First-principles data

1. Cd5Ir6Al (space group Immm): HSE06 hybrid DFT DOS near EF (about ±0.4 eV) 0.412 states/eV per atom